Computed values

## OsO2F4 (P61), +1.5% biaxial strain in the (0001) plane, other dimensions held
rVV10 results
total energy per atom referenced to zero strain: 0.818 meV atom⁻¹
mean in-plane stress σ∥ (positive = tensile): 0.580 GPa

## RuFe2ZnC (P4/mmm, No. 123), +3.6% uniaxial strain along [001]
PBEsol results
total energy per atom referenced to zero strain: 19.58 meV atom⁻¹
applied uniaxial stress (σ > 0 for tension): 14.93 GPa

## Zn3Sb2 (C2/m, No. 12), +1.2% biaxial strain in the (010) plane
PET-MAD-S 1.6 (machine-learned potential) results
total energy per atom referenced to zero strain: 1.774 meV atom⁻¹
mean in-plane stress σ∥ (positive = tensile): 0.924 GPa

## W5Al2C3 (R-3m, No. 166), -3% biaxial strain in the (11-20) plane
PET-MAD-S 1.6 (machine-learned potential) results
total energy per atom referenced to zero strain: 32.97 meV atom⁻¹
mean in-plane stress σ∥ (positive = tensile): -14.12 GPa

## LaMnIn5 (P4/mmm, No. 123), +0.5% biaxial strain in the (100) plane
PET-OMat-S (machine-learned potential) results
total energy per atom referenced to zero strain: 0.429 meV atom⁻¹
mean in-plane stress σ∥ (positive = tensile): 0.526 GPa

## Sr2IrPtSi2 (P-4m2, No. 115), +1.8% shear strain between [100] and [001]
PET-OMat-S (machine-learned potential) results
total energy per atom referenced to zero strain: 3.056 meV atom⁻¹
shear stress τ: -0.270 GPa

## HgInAs (C2/m, No. 12), +2.4% uniaxial strain along [001]
PBEsol results
remark: doubtful
total energy per atom referenced to zero strain: 2.453 meV atom⁻¹

## SnGe3Si6 (Imm2), +2.25% shear strain between [001] and [010]
PBEsol results
total energy per atom referenced to zero strain: 2.114 meV atom⁻¹
shear stress τ: 1.369 GPa